First-principles data

Crystal; Space group; Case; Theory; Remark; Result; expt.
TiV2MoO10; P4mm; -; GGA-PBE; doubtful; "⟨ε_∞⟩ 5.185; orientationally averaged refractive index in the long-wavelength limit 2.277"; -
Ge₇Si₅; Cm; indium replacing silicon (site 5 of 5), with 6.67% indium; GGA-PBEsol; -; theoretical energy of the lowest unoccupied state relative to the highest occupied state 0.000 eV; -
Ti₅C₂N₃; R3̄m; neutral oxygen interstitial defect, 40-atom supercell; GGA-PBE; -; near-Fermi-level density of states (DOS, window half-width ≈ 0.4 eV) 0.320 states/eV per atom; -
S phase (Al₂CuMg); -; (001)-oriented surface, 7.0 Å thick film; GGA-PBEsol; -; surface energy γ 1.6 J m⁻²; -
Al₃P₂As; P3m1; (112̄0)-oriented surface, 3.9 Å thick film; GGA-PBEsol; -; surface energy γ 0.7 J m⁻²; -
Al₆Cu₂NiCo; P3m1; -; GGA-PBEsol; without LO-TO splitting; ω_max(Γ) 377 cm^-1; -
ZnMgSe₂; P3m1; (112̄0)-oriented surface, 4.1 Å thick film; PBE0@PBE; -; electron affinity (EA) 2.8 eV; -
rocksalt PbSe; Fm3̄m; -; GGA-PBE; -; a-axis length 6.217 Å; a = 6.124 Å (halite, 298 K)